* alpha-quartz GeO₂ (space group P3₁21), N–Hf complex (N_{O}–Hf_{Ge}), in its lowest form at each charge: hybrid DFT (HSE06) (remark: the pair may not be bound; its two charges lie on unlike sites or axes; not checked against measurements) (0/-) thermodynamic transition level above the valence band edge 3.62 eV, pressure coefficient of the (0/-1) transition level relative to the valence band maximum 7 meV/GPa, pressure coefficient of E_C − ε(0/-1) 49 meV/GPa
* Mg3CdTe4 (space group P-43m), interstitial Cr, an ordered alloy: DD-RSH-CAM (remark: a lower state may be missing; spin-orbit coupling matters here, and is left out; less sure for a partly filled d or f shell; this method missed its lab check) (2+/+) thermodynamic transition level above the valence band edge 0.87 eV, (2+/+) thermodynamic transition level below the conduction band edge 2.49 eV, (+/0) thermodynamic transition level above the valence band edge 3.29 eV, (+/0) thermodynamic transition level below the conduction band edge 0.07 eV
* rhombohedral BaTiO₃, substitutional Mn on the Ti site (Mn_{Ti}): r2SCAN with HSE06 band edges (remark: not converged with the cell's size; less sure for a partly filled d or f shell; a charge may not be stable; the host's gap is unsure; this method missed its lab check) (3+/2+) thermodynamic transition level above the valence band edge 0.60 eV, (3+/2+) thermodynamic transition level below the conduction band edge 3.36 eV
* rutile SnO₂ (space group P4₂/mnm), substitutional N on the O site (N_{O}), net spin 2 μB at charge +1 and 1 μB at charge 0: DFT (r2SCAN) (remark: one charge is never the lowest (negative U); one charge would lose its carrier to a band; this method missed its lab check) (+/0) thermodynamic transition level above the valence band edge -0.42 eV, (+/0) thermodynamic transition level below the conduction band edge 2.20 eV
* HfZrO₄ (space group P2₁), substitutional Li on the Zr site (Li_{Zr}), an ordered alloy: DD-RSH-CAM (2+/+) thermodynamic transition level above the valence band edge 1.67 eV, (2+/+) thermodynamic transition level below the conduction band edge 5.05 eV, (+/-) thermodynamic transition level above the valence band edge 2.03 eV, (+/-) thermodynamic transition level below the conduction band edge 4.69 eV, (-/3-) thermodynamic transition level above the valence band edge 2.41 eV, (-/3-) thermodynamic transition level below the conduction band edge 4.32 eV
* zinc-blende GaAs (space group F4̄3m), vacancy–Te complex (V_{As}–Te_{As}), net spin 1 μB at charge +1 and 0 μB at charge 0: DD-r2SCAN (remark: one charge is never the lowest (negative U)) (+/0) thermodynamic transition level above the valence band edge 0.41 eV, (+/0) thermodynamic transition level below the conduction band edge 0.94 eV
* MgZnO2 (space group Pmc21), Fe on Mg's site, an ordered alloy: hybrid DFT (HSE06) (remark: less sure for a partly filled d or f shell; the host's gap may be too narrow; this method missed its lab check) (+/0) thermodynamic transition level above the valence band edge 3.03 eV, (+/0) thermodynamic transition level below the conduction band edge 0.83 eV
* extra Ir atom in amorphous sp²-bonded BN, mean over cells' lowest sites: DFT (r2SCAN) (remark: not checked against measurements; the glass is a bond-switching model; the guest binds to a flaw of the glass in some cells; an electronic state is unsure) (2+/+) thermodynamic transition level above the valence band edge 0.11 eV
* zinc-blende BAs, substitutional Cr on the B site (Cr_{B}), in its lowest form at each charge: DD-r2SCAN (remark: not checked against measurements) (+/0) thermodynamic transition level above the valence band edge 0.38 eV, pressure coefficient of the (+1/0) transition level relative to the valence band maximum 1 meV/GPa, pressure coefficient of E_C − ε(+1/0) -8 meV/GPa
* B4 ZnO, substitutional Rh on the Zn site (Rh_{Zn}), in its lowest form at each charge: DD-r2SCAN (remark: not checked against measurements) (+/0) thermodynamic transition level above the valence band edge 1.57 eV, pressure coefficient of the (+1/0) transition level relative to the valence band maximum -13 meV/GPa, pressure coefficient of E_C − ε(+1/0) 29 meV/GPa
* B-Nb₂O₅, Co interstitial (Coᵢ): DD-RSH-CAM (remark: a lower state may be missing; less sure for a partly filled d or f shell; an unsure finite-size correction; this method missed its lab check) (7+/3+) thermodynamic transition level above the valence band edge 1.03 eV, (7+/3+) thermodynamic transition level below the conduction band edge 3.79 eV
* MgAl₂O₄ spinel (space group Fd3̄m), Ru interstitial (Ruᵢ): DD-RSH-CAM (remark: a lower state may be missing; less sure for a partly filled d or f shell; the host's gap may be too wide; this method missed its lab check) (3+/2+) thermodynamic transition level above the valence band edge 3.80 eV, (3+/2+) thermodynamic transition level below the conduction band edge 5.44 eV, (2+/+) thermodynamic transition level above the valence band edge 6.40 eV, (2+/+) thermodynamic transition level below the conduction band edge 2.83 eV, (-/2-) thermodynamic transition level above the valence band edge 8.11 eV, (-/2-) thermodynamic transition level below the conduction band edge 1.13 eV